According to r²SCAN with a full core hole, an O atom (neighbours Ga at 1.87 Å (which has 4 O), Ga at 1.92 Å (5 O), In at 2.09 Å (5 O); 2.91 Å from the defect) at an O vacancy (charge 0; the missing O was bonded to 2 In and 1 Ga; nearest metals In at 1.4 Å, Ga at 1.7 Å, In at 2.2 Å, Ga at 3.7 Å and Ga at 3.7 Å) in glassy InGaZnO₄ (smeared by 1 eV, energy axis anchored to the peak position measured for ZnO) (remark: not checked against measurements; a learned potential made the glass) has an O K-edge XANES peak height (absolute cross section, peak 1 of 2) of 1.20 Mb and an oxygen K-edge photoabsorption cross section at peak 2 of 2 of 0.56 Mb.